First-principles data

crystal & space group & system & functional & remark & result & expt. \\
\hline
ScLiSeS & No. 156 & 2:2 superlattice & PET-MAD-S 1.6 (machine-learned potential) & - & Voigt–Reuss–Hill shear modulus 15.92 GPa; isotropic Young's modulus in the Voigt–Reuss–Hill (VRH) scheme 43.58 GPa; polycrystalline Poisson's ratio ν (Hill average) 0.368 & - \\
Mg4S2TeSe & No. 160 & 1:1 superlattice & SevenNet-0 (machine-learned potential) & - & volume 26.7 Å3/atom & - \\
IrAlMo6 & No. 200 & 1:1 superlattice & DFT-PBE & doubtful & D(E) averaged from about 0.4 eV below to about 0.4 eV above EF 0.850 states/eV per atom & - \\
NiCoSi4 & No. 123 & 1:1 superlattice & DFT (LDA) & - & volume 12.5 Å3/atom & - \\
NbTaSrLi2O7 & No. 123 & 2:2 superlattice & DFT-PBEsol & - & heat of formation -2.84 eV/atom & - \\
1T-NiTe2 & P-3m1 & - & DFT-PBE & doubtful: it includes the strain energy of another functional's geometry & heat of formation -0.22 eV/atom & formation enthalpy = -21 kcal/mol (298 K) \\
Al2AsP & No. 160 & - & SevenNet-l3i5 (machine-learned potential) & - & single-crystal elastic constant C44 30.84 GPa; maximum phonon frequency at Γ (simulation cell) 401.4 cm-1 & - \\
BiSbSe3 & - & ultrathin sheet, bilayer, 180° twist, Se on top of Sb & PET-OMat-S+D3(BJ) (machine-learned potential) & - & interlayer binding energy of the bilayer 0.351 J/m² & - \\
TaLiNCl & No. 187 & - & DFT-PBEsol & - & calculated band-gap energy 0.00 eV & - \\
ZrTi & P-6m2 & 3 + 3 superlattice & PET-OMAD-S (machine-learned potential) & - & volume 19.5 Å3/atom & - \\
VTe2 & - & sheet & WC & - & total magnetic moment per atom 0.33 Bohr magnetons per atom & - \\
PtSeTe & - & ultrathin sheet, two monolayers in the same orientation, tellurium above selenium & HSEsol & doubtful & electron affinity χ 5.22 eV & - \\
WNbSe2S2 & No. 156 & 4:4 superlattice & DFT-PBE & doubtful & D(E) averaged from about 0.4 eV below to about 0.4 eV above EF 0.396 states/eV per atom & - \\
InAlCu2O4 & No. 156 & 1:1 superlattice & MACE-MPA-0 (machine-learned potential) & - & volume 12.1 Å3/atom & - \\
rhombohedral Ni3Se2 & No. 155 & - & DFT-PBE & - & D(E) averaged from about 0.4 eV below to about 0.4 eV above EF 0.487 states/eV per atom & - \\
Sn2PbBaO6 & No. 123 & - & HSE06@PBE & - & calculated band-gap energy 2.85 eV & - \\